Cu2C2N2SeS (Cm) by PBEsol → mixing energy relative to CuCNS and CuCNSe in the P63mc structure 1.605 meV atom⁻¹, directionally averaged hole effective mass (harmonic mean) 0.613 m_e